Simulation summary

crystal; symmetry; system; theory; remark; result
MgZnO₂; R3̄m; -2.4% uniaxial strain along [1-100], other dimensions held; rigid-ion Morse (force field); -; "ΔE vs. the undeformed cell 5.710 meV atom⁻¹; uniaxial stress (tension positive) -8.428 GPa"
Co₂PdNiGe₄; Pm; +2% uniaxial strain along [010], other dimensions held; PET-OMat-S (machine-learned potential); -; "ΔE vs. the undeformed cell 2.594 meV atom⁻¹; uniaxial stress (tension positive) 2.880 GPa"
rutile-type tantalum dioxide; -; +2.25% shear strain between [001] and [100]; PET-OMat-S (machine-learned potential); -; "ΔE vs. the undeformed cell 1.795 meV atom⁻¹; stress in shear 2.101 GPa"
GaAlP₂; Pmc2₁; +2.4% uniaxial strain along [001]; SevenNet-l3i5 (machine-learned potential); -; "ΔE vs. the undeformed cell 5.507 meV atom⁻¹; uniaxial stress (tension positive) 3.552 GPa"
cubic BaZrO3; Pm-3m; -0.75% biaxial strain in the (001) plane; rigid-ion Morse (force field); -; "ΔE vs. the undeformed cell 2.257 meV atom⁻¹; mean biaxial stress (tension positive) -3.327 GPa"
InGa₅N₆; Cm; +4.5% biaxial strain in the (001) plane, other dimensions held; PET-OMAD-S (machine-learned potential); -; "ΔE vs. the undeformed cell 54.10 meV atom⁻¹; mean biaxial stress (tension positive) 14.48 GPa"
In₆AsSb₅; P3m1; +3% biaxial strain in the (0001) plane, other dimensions held; DFT (r2SCAN); -; "ΔE vs. the undeformed cell 19.23 meV atom⁻¹; mean biaxial stress (tension positive) 2.839 GPa"
zinc silicate (Zn₂SiO₄); I4̄2d; +1.5% biaxial strain in the (001) plane, other dimensions held; PET-OMat-S (machine-learned potential); -; "ΔE vs. the undeformed cell 4.670 meV atom⁻¹; mean biaxial stress (tension positive) 4.115 GPa"
Zn2SeTe; P3m1; +1.5% biaxial strain in the (11-20) plane; PET-OMat-S (machine-learned potential); -; "ΔE vs. the undeformed cell 3.255 meV atom⁻¹; mean biaxial stress (tension positive) 1.299 GPa"
Lu₂AsPO₈; I4̄m2; +1.6% biaxial strain in the (100) plane; DFT (PBEsol); doubtful; ΔE vs. the undeformed cell 6.528 meV atom⁻¹
cubic aluminium fluoride; -; +2% biaxial strain in the (001) plane; r2SCAN+D3(BJ); -; "ΔE vs. the undeformed cell 8.903 meV atom⁻¹; mean biaxial stress (tension positive) 6.144 GPa"
CuO; P42/mmc; +2% uniaxial strain along [100]; PET-OMat-S (machine-learned potential); -; "ΔE vs. the undeformed cell 2.129 meV atom⁻¹; uniaxial stress (tension positive) 3.001 GPa"
ZrTiNbN₃; Imm2; -1.6% biaxial strain in the (001) plane; CHGNet 0.3.0 (machine-learned potential); -; "ΔE vs. the undeformed cell 3.713 meV atom⁻¹; mean biaxial stress (tension positive) -3.602 GPa"
Li₂CoRhO₄; C2/m; -1.5% biaxial strain in the (100) plane; DFT (PBE); -; "ΔE vs. the undeformed cell 4.704 meV atom⁻¹; mean biaxial stress (tension positive) -5.522 GPa"
barium calcium tungstate (Ba₂CaWO₆); I4/m; -4.5% biaxial strain in the (110) plane, other dimensions held; vdW-DF; -; "ΔE vs. the undeformed cell 61.49 meV atom⁻¹; mean biaxial stress (tension positive) -15.77 GPa"
Ru₂Ni; P4/nmm; -1% biaxial strain in the (100) plane; PET-MAD-S 1.6 (machine-learned potential); -; "ΔE vs. the undeformed cell 3.739 meV atom⁻¹; mean biaxial stress (tension positive) -4.732 GPa"
manganese(II) telluride (MnTe); P6₃/mmc; +3.6% biaxial strain in the (0001) plane, other dimensions held; SevenNet-0 (machine-learned potential); -; "ΔE vs. the undeformed cell 15.75 meV atom⁻¹; mean biaxial stress (tension positive) 2.888 GPa"
InGaAl2S5O; P1; +1.5% biaxial strain in the (001) plane; SevenNet-l3i5 (machine-learned potential); -; "ΔE vs. the undeformed cell 3.262 meV atom⁻¹; mean biaxial stress (tension positive) 1.739 GPa"
perovskite KTO; -; -1.6% biaxial strain in the (001) plane; MACE-MPA-0 (machine-learned potential); -; "ΔE vs. the undeformed cell 9.297 meV atom⁻¹; mean biaxial stress (tension positive) -7.392 GPa"
TaV₂MoCN₃; P3m1; +2.4% biaxial strain in the (0001) plane, other dimensions held; DFT (PBEsol); doubtful: it includes the strain energy of another functional's geometry; ΔE vs. the undeformed cell 44.49 meV atom⁻¹
R8 silicon; R3̄; +1% biaxial strain in the (0001) plane; DFT (PBEsol); -; "ΔE vs. the undeformed cell 2.299 meV atom⁻¹; mean biaxial stress (tension positive) 1.984 GPa"
HfZr3O8; P-4m2; -0.8% uniaxial strain along [001]; DFT (PBEsol); -; "ΔE vs. the undeformed cell 0.800 meV atom⁻¹; uniaxial stress (tension positive) -2.547 GPa"
BFO (BiFeO₃); R3c; +1% biaxial strain in the (0001) plane; PET-OMat-S (machine-learned potential); not the ground state; "ΔE vs. the undeformed cell 2.282 meV atom⁻¹; mean biaxial stress (tension positive) 2.820 GPa"
wurtzite ZnS; P63mc; +1.5% uniaxial strain along [0001]; DFT (PBEsol); -; "ΔE vs. the undeformed cell 1.540 meV atom⁻¹; uniaxial stress (tension positive) 1.909 GPa"